vdW-DF-cx run on TiNbCo2NiAl (C2/m) (remark: doubtful: it includes the strain energy of another functional's geometry) finished: mixing energy relative to Ti2Co2NiAl and Nb2Co2NiAl in the Cmmm structure = 30.26 meV/atom